Computed values

## bare Mo(110), ordered monolayer of the alkyne C14H26 (R-C≡CH → RCC* + ½ H2, R = dodecyl)
r²SCAN+rVV10 on rev-vdW-DF2 geometries results
remark: not checked against measurements; a small difference, which magnifies errors
ΔE_rxn per additional molecule for a coverage change from 3.58 to 4.09 nm⁻² (exothermic if negative): -4.0 eV
ΔE_rxn per additional molecule for a coverage change from 4.09 to 4.77 nm⁻² (exothermic if negative): -4.6 eV

## [W(OH)₃(H₂O)₃]⁺ dissolved in water, distorted octahedral, triplet
ωB97M-V/SMD//B3LYP-D4 with no outer waters results
smallest W–O(hydroxide) Wiberg bond index (WBI): 0.75
largest W–O(hydroxo) Wiberg bond index: 0.86
lowest W–OH2 Wiberg bond index: 0.27
greatest W–O_w Wiberg index among the water ligands: 0.38

## bulk InAs (F-43m) in which Mg substitutes for 6.25% of the In (N_Mg = 1.1×10²¹ cm⁻³), neutral dopants in a periodic supercell, undoped r2SCAN+rVV10 lattice parameters
DFT (r2SCAN) results
remark: not checked against measurements
mean lattice strain Δa/a on cell relaxation: -0.168 %
linear lattice strain per unit dopant concentration: -1.51 Å³
calculated band gap change due to dopant-induced lattice strain alone: 0.028 eV

## N on O's site in amorphous InGaZnO4, at an O site originally bonded to Zn at 1.97 Å, Ga at 2.01 Å, In at 2.11 Å, In at 2.54 Å
DD-PBE0 results
remark: a learned potential made the glass; not checked against measurements, and a related check on crystals missed; one site in one model
E_CBM - E(+/−): 1.25 eV
E(+/−) - E_VBM: 2.18 eV

## hydroxylated monoclinic ZrO₂(-111) surface (4.5 bridging OH/nm²), surface Zr atom (bonded to 6 O, and to N of the adsorbate; 1.5 Å below the adsorbate-free surface's top heavy atom) beside intact adsorbed pyridine, surface coverage 0.75 nm⁻²
HSE06 ΔSCF on r²SCAN+rVV10 geometries results
remark: its lab check passed, but had no case like this; its calibration, in a metal, may not carry over; less sure for a transition metal in a compound
E_B(Zr 3d5/2) (adsorbate-free surface E_vac = 0, calibrated to one experimental line): 185.90 eV

## SiGe (F-43m) with B on 1.56% of the Si sites (3.7×10²⁰ cm⁻³), ordered alloy, periodic array of neutral dopants, at the undoped r2SCAN lattice, no spin-orbit coupling
LAK on r²SCAN geometries results
remark: the same calculation in HSE06 missed its lab check
calculated band gap change of the undoped host at the same hole concentration in a jellium background: 0.007 eV
hole optical mass in the jellium-doped pure host at equal carrier density: 0.314 m0
unscreened plasma energy of the undoped host at the same hole concentration with a jellium background: 1.27 eV

## non-crystalline HfO₂ with 6.7 surface OH groups per square nanometer, (cyclopentadienyl)tris(dimethylamido)hafnium adsorbed on a full inhibitor layer of butyltrihydroxysilane (bound by Si(nBu)(OH)3 + OH* → SiC4H11O3* + H2O; 4.2 per nm²), less one molecule per cell,, 1.19 nm² supercell
ωB97M-V//r²SCAN+rVV10 results
remark: not checked against measurements; includes a rearrangement of the surface; one patch of a glass that a learned potential made; the reference layer relaxed to a lower form
adsorption energy for molecular (undissociated) adsorption, negative if favorable: -1.09 eV

## c-elemental silicon, Mo_Si center, charge -1, spin 1/2, about D2d symmetry, nucleus: Si with 3 Si at 2.35 to 2.36 Å and 1 Mo at 2.41 Å, 2.41 Å from the atom with the most spin, mean of 4 alike
r²SCAN on HSE06 geometries results
remark: the isotropic part lacks core polarization
isotropic hyperfine constant a(²⁹Si): 40.8 MHz
anisotropic ²⁹Si hyperfine constant b (A∥ = a + 2b): 0.79 MHz

## gas-phase reaction AsH2(tBu) + HF → AsH2F + isobutane
transition-state theory on ωB97M-V//PBE0-D3(BJ) results
remark: not checked against measurements; the barrier from the reactants' complex may be much higher
log10(k′/s⁻¹), with k′ the pseudo-first-order rate constant at 100 Pa co-reactant and 200 °C: -22.1
log10(k′/s⁻¹), with k′ the pseudo-first-order rate constant at 100 Pa co-reactant and 300 °C: -17.7
log10(k′/s⁻¹), with k′ the pseudo-first-order rate constant at 100 Pa co-reactant and 400 °C: -14.6

## alpha-Al2O3 (R-3c), C on O's site next to interstitial H, charge 0, spin 1/2, about C1 symmetry, nucleus: O with 4 Al at 1.86 to 1.99 Å, 2.72 Å from the atom with the most spin
hybrid DFT (HSE06) results
¹⁷O isotropic hyperfine coupling constant: -13.2 MHz
axial component of the ¹⁷O hyperfine tensor, (A∥ − A_iso)/2: -5.92 MHz
¹⁷O NQCC: 2.50 MHz
electric field gradient asymmetry parameter: 0.30
net spin within the atom's Voronoi cell: 0.035 electrons
site-projected net spin of s character (PAW sphere): 0.002 electrons

## cassiterite (tin(IV) oxide), nearest-neighbor V_Sn–F_O pair, charge -2, spin 1/2, about C1 symmetry, nucleus: O with 3 Sn at 2.07 to 2.08 Å, 2.63 Å from the atom with the most spin
hybrid DFT (HSE06) results
¹⁷O isotropic hyperfine coupling constant: -12.8 MHz
axial component of the ¹⁷O hyperfine tensor, (A∥ − A_iso)/2: -11.4 MHz
¹⁷O NQCC: 5.84 MHz
electric field gradient asymmetry parameter: 0.12
net spin within the atom's Voronoi cell: 0.061 electrons
site-projected net spin of s character (PAW sphere): 0.002 electrons

## gaseous InCl2(NEt2), name: dichloro(diethylamido)indium
ωB97M-V without VV10//ωB97X-D3(BJ) results
electric dipole moment: 3.61 D

## gas-phase reaction BHMe2 → BHMe + Me
a collision-limit estimate on PBE0-D3(BJ) results
remark: not checked against measurements
log10 of the upper limit to the high-pressure-limit rate constant (s⁻¹) at 200 °C: -29.0
log10 of the upper limit to the high-pressure-limit rate constant (s⁻¹) at 300 °C: -20.8
log10 of the upper limit to the high-pressure-limit rate constant (s⁻¹) at 400 °C: -14.9

## amorphous GaZnO_x (Ga/Zn = 1/2), O atom (neighbours Zn at 1.94 Å (which has 4 O), Zn at 1.99 Å (4 O), Zn at 2.02 Å (4 O), Zn at 2.06 Å (5 O); 2.35 Å from the defect) at interstitial H (charge 0; as H on metal; nearest metals Zn at 1.7 Å, Zn at 1.8 Å, Zn at 1.9 Å, Zn at 2.8 Å and Zn at 3.5 Å)
DFT (r2SCAN) results
remark: a learned potential made the glass; the structure isn't a minimum in HSE06; this form is never the stable one in HSE06
spin-up minus spin-down s-electron count in the atomic PAW sphere: 0.006 electrons
spin-up minus spin-down p occupancy of the atom's PAW sphere: 0.126 electrons

## AlN (wurtzite), La content 25% of all cation sites, adjacent basal planes filled in turn by La, fully relaxed Al₃₆La₁₂N₄₈ supercell
r²SCAN+rVV10 results
remark: not checked against measurements
lattice parameter a: 3.262 angstrom
c: 5.474 angstrom

## an O vacancy with added H near the interface of amorphous Al2O3 on amorphous InGa3Zn2O8, 0.7 Å into the amorphous Al2O3 from interface 1
DFT (r2SCAN) results
remark: one site in one model; one charge is only metastable; the passivant doesn't stay bonded at the defect; includes a wider rearrangement of the stack; the same calculation in HSE06 missed its lab check
E(+3/+1) − E_V, with E_V of amorphous InGa₃Zn₂O₈: 2.23 eV